Computed values

calcium orthostannate (Imma), calcium-on-tin antisite (Ca_Sn) by r²SCAN with HSE06 band edges (remark: further charges may be stable) => unpaired electron count at charge -1 1, unpaired electron count at charge -2 0.00
Rb2GeS3 (C2/m), S on Ge's site by r²SCAN+rVV10 with HSE06 band edges => unpaired electron count at charge +2 0.00, unpaired electron count at charge +1 1, unpaired electron count at charge 0 0.00, unpaired electron count at charge -1 1, unpaired electron count at charge -2 0.00
AgCuAl2Se4 (I-42m), Se vacancy by r²SCAN with HSE06 band edges => unpaired electron count at charge +2 0.00, unpaired electron count at charge 0 0.00, unpaired electron count at charge -1 1
ordered BeTe0.5S0.5 (I-42d), substitutional aluminum impurity at the beryllium site (Al_Be) by r²SCAN with HSE06 band edges => unpaired electron count at charge +1 0.00, unpaired electron count at charge 0 1, unpaired electron count at charge -1 0.00